According to r2SCAN+rVV10, BaAuP [P2_13, #198] has a field gradient Vzz (Au) of 60.2 ×10²¹ V/m² and a field gradient's asymmetry (Au) of 0.00.
At the r2SCAN+rVV10 level, AuAsO4 [Cc, #9] shows a field gradient Vzz (Au) of 13.2 ×10²¹ V/m², a field gradient's asymmetry (Au) of 0.99, a quadrupole coupling size (Au) of 175 MHz and a highest NQR line (Au) of 101 MHz.
According to r²SCAN, CaAu3In2 [P6/mmm, #191] has a field gradient Vzz (Au) of 5.95 ×10²¹ V/m² and a field gradient's asymmetry (Au) of 0.64.
According to r2SCAN+rVV10, MgPtTe2 [Immm] has a field gradient Vzz (Pt) of 20.0 ×10²¹ V/m² and a field gradient's asymmetry (Pt) of 0.45.
At the r²SCAN level, Ca8Rh2Ir [Cm, #8] shows a field gradient Vzz (Ir) of -5.71 ×10²¹ V/m², a field gradient's asymmetry (Ir) of 0.90, a quadrupole coupling size (Ir) of 113 MHz and a highest NQR line (Ir) of 63.4 MHz.
At the r²SCAN level, La2NiSi [R3m] shows a field gradient Vzz (Ni) of 8.20 ×10²¹ V/m², a field gradient's asymmetry (Ni) of 0.00, a quadrupole coupling size (Ni) of 32.1 MHz, a highest NQR line (Ni) of 16.1 MHz, a field gradient Vzz (Si) of 0.24 ×10²¹ V/m² and a field gradient's asymmetry (Si) of 0.00.
According to r²SCAN, MnCu3Au3 [P6_3/m, #176] has a field gradient Vzz (Au) of 5.73 ×10²¹ V/m², a field gradient's asymmetry (Au) of 0.45, a quadrupole coupling size (Au) of 75.8 MHz and a highest NQR line (Au) of 39.1 MHz.
At the r²SCAN level, MnRhPtGa [I-4m2] shows a field gradient Vzz (Pt) of 15.9 ×10²¹ V/m² and a field gradient's asymmetry (Pt) of 0.00.
According to r²SCAN, CaIrB [Cmce, #64] has a field gradient Vzz (Ir) of -58.0 ×10²¹ V/m² and a field gradient's asymmetry (Ir) of 0.23.
At the r²SCAN level, MoIr2Zn [P4/mmm, #123] shows a field gradient Vzz (Mo) of 0.74 ×10²¹ V/m², a quadrupole coupling size (Mo) of 0.396 MHz, a highest NQR line (Mo) of 0.119 MHz, a field gradient Vzz (Ir) of 15.6 ×10²¹ V/m² and a field gradient's asymmetry (Ir) of 0.00.
According to r2SCAN+rVV10, TiIrTe4 [P2/m, #10] has a field gradient Vzz (Ir) of 13.2 ×10²¹ V/m² and a field gradient's asymmetry (Ir) of 0.01.
At the r²SCAN level, BaPt2Ga [R-3m, #166] shows a field gradient Vzz (Pt) of 21.6 ×10²¹ V/m² and a field gradient's asymmetry (Pt) of 0.00.